Calculated properties

Ag₀.₉Cu₀.₁GaTe₂ in I4̄2d, randomly substituted solid solution by r²SCAN+rVV10 => mean nearest neighbour distances (Cu–Te) 2.59 Å, mean nearest neighbour distances (Ag–Te) 2.76 Å
SrTi₀.₇₅Nb₀.₂₅O₃ in Pm3̄m, randomly substituted solid solution by r²SCAN => mean nearest neighbour distances (Nb–O) 1.99 Å, mean nearest neighbour distances (Ti–O) 1.97 Å
SnSe0.1Te0.9 in Pnma, random alloy by r²SCAN+rVV10 => mean nearest neighbour distances (Sn–Se) 2.78 Å, mean nearest neighbour distances (Sn–Te) 2.97 Å
NbSbO₅ in C2/c, randomly substituted solid solution by r²SCAN => mean nearest neighbour distances (Nb–O) 2.01 Å, mean nearest neighbour distances (Sb–O) 1.99 Å
La₃Ni₂Rh₂Ge₄ in Immm, randomly substituted solid solution by r²SCAN => mean nearest neighbour distances (Ni–Ge) 2.39 Å, mean nearest neighbour distances (Rh–Ge) 2.49 Å
Co₀.₇₅Ga₁.₂₅O₃ in C2/m, randomly substituted solid solution by r²SCAN => mean nearest neighbour distances (Ga–O) 1.94 Å, mean nearest neighbour distances (Co–O) 1.89 Å
Pb0.886Ge0.114Te in Fm-3m, random alloy by r²SCAN+rVV10 => mean nearest neighbour distances (Pb–Te) 3.25 Å, mean nearest neighbour distances (Ge–Te) 3.12 Å
Al₀.₂₅Fe₀.₇₅F₃ in R3̄c, randomly substituted solid solution by r²SCAN+U => mean nearest neighbour distances (Fe–F) 1.93 Å, mean nearest neighbour distances (Al–F) 1.82 Å
Cu₂Hg₀.₂₅Fe₀.₇₅SiS₄ in Pmn2₁, randomly substituted solid solution by r²SCAN => mean nearest neighbour distances (Hg–S) 2.55 Å, mean nearest neighbour distances (Fe–S) 2.34 Å
Co₀.₅₀₈Ir₀.₄₉₂ in Fm3̄m, randomly substituted solid solution by r²SCAN => mean nearest neighbour distances (Ir–Ir) 2.65 Å, mean nearest neighbour distances (Ir–Co) 2.63 Å, mean nearest neighbour distances (Co–Co) 2.58 Å
Rh₀.₃₆₇Al₀.₆₃₃P in F4̄3m, randomly substituted solid solution by r²SCAN => mean nearest neighbour distances (Al–P) 2.37 Å, mean nearest neighbour distances (Rh–P) 2.28 Å
Hf₀.₂₅Zr₀.₇₅Ge₂ in Cmcm, randomly substituted solid solution by r²SCAN => mean nearest neighbour distances (Zr–Ge) 2.90 Å, mean nearest neighbour distances (Hf–Ge) 2.89 Å